With HISS, we obtain for the AgIn2SbTe2 (010) surface [Cmc2_1] (d_slab = 11.8 Å) an E_vac − E_CBM of 3.87 eV.
With r²SCAN+D4, we obtain for the In2GaTe2Se (100) surface [I4mm] (d_slab = 8.4 Å) an electron work function of 4.54 eV.
With DFT-HSE06, we obtain for the point defect Cl(O) (site 2 of 6) in SrLa3Ti4O12 [Pmm2] (1-in-24 replacement) a density of states within about 0.4 eV of the Fermi energy of 0.296 states/eV per atom.
With SCAN+rVV10, we obtain for the point defect Mg(Hg) in cinnabar-type mercury(II) selenide (1-in-12 replacement) a calculated maximum bandgap in the neighbourhood of the Fermi energy of 0.960 eV and a calculated HOMO-LUMO energy gap ΔEHL of 0.960 eV. In the lab, undoped HgSe (F-43m) shows a band gap of 0.0 eV (zero-gap material).
Calculations on the point defect V(Ni)⁰ (site 2 of 4) in RhCoNi4Al6 [Pmm2] (24-atom host supercell, chemical potentials taken from the elemental phases) with DFT-r2SCAN yield a formation energy E_f of 0.95 eV.
With DFT-HSE06, we obtain for MgPb2S2Se [P3m1] a calculated maximum bandgap in the neighbourhood of the Fermi energy of 0.978 eV and a calculated HOMO-LUMO energy gap ΔEHL of 0.978 eV.
Calculations on the (001) surface of NiCuTe [P4/nmm] (11.5 Å film) with DFT-r2SCAN yield an E_surf of 0.45 J/m².
Calculations on the point defect Sb(Sr)⁰ in Sr4Sb3 [I-43d] (cell size N_atoms = 28) with rMS-RPBEl yield a density of states within about 0.4 eV of the Fermi energy of 0.593 states/eV per atom.
Calculations on the mu-Ta6Ni7 (10-11) surface (d_slab = 12.3 Å) with DFT-HSE06 yield an electron work function of 4.27 eV.
With HSE03, we obtain for VCu5Al2 [Pmmm] a density of states within about 0.4 eV of the Fermi energy of 0.180 states/eV per atom and a highest spin magnetic moment among all atomic sites of 2.333 μB.
Calculations on Zr substituting for La in Ba2LaTaO6 [R-3] (1 in 4) with DFT-r2SCAN yield a unit-cell parameter a of 6.068 angstrom, a c-axis lattice parameter of 14.75 angstrom, a mean distance between the dopant and its 6 nearest neighbours of 2.182 angstrom and a relative change in mean atomic volume of -3.183 %.
Calculations on the point defect Y(Hf) in HfVMn4 [F-43m] (1-in-4 replacement) with DFT-r2SCAN (remark: doubtful) yield a density of states within about 0.4 eV of the Fermi energy of 0.868 states/eV per atom, a spin polarization near the Fermi level of -1.42 %, a total magnetization of the cell of 25.05 μB and a highest spin magnetic moment among all atomic sites of 2.870 μB.
With mTASK, we obtain for the AgAs2 (001) surface [P2_1/c] (d_slab = 15.4 Å) an ionization energy of 4.72 eV.
With DFT-r2SCAN, we obtain for the point defect Cl(Se) (site 2 of 2) in Zn4SSeTe2 [R3m] (1-in-6 replacement) an energy of substitution of 1.33 eV.
With MACE-MPA-0 (machine-learned potential), we obtain for the Ni3Cu2Ga (100) surface [Cmmm] (d_slab = 3.7 Å) an E_surf of 1.66 J/m².
With DFT-r2SCAN, we obtain for the Ca2YZn3 (110) surface [P4/mmm] (d_slab = 5.0 Å) a mean NN distance of 2.922 angstrom, a slab thickness between the outermost nuclei of 2.883 angstrom and a minimum atomic pair distance r_min of 2.854 angstrom.